Calculated properties

1. amorphous InGaZnO4, O atom (bonded to 1 In and 2 Ga; 2.70 Å from the defect) at interstitial H (charge -1; as a hydroxyl; nearest metals Ga at 2.5 Å, Ga at 2.5 Å, Ga at 2.8 Å, Ga at 2.9 Å and In at 3.0 Å): HSE06 on r2SCAN geometries (remark: such values missed their lab check; a learned potential made the glass; metals trap two of the electrons, and in HSE06 such forms are almost never as stable as charge +1; includes a lasting rearrangement of the glass) ¹⁷O quadrupole coupling constant (C_Q) 3.88 MHz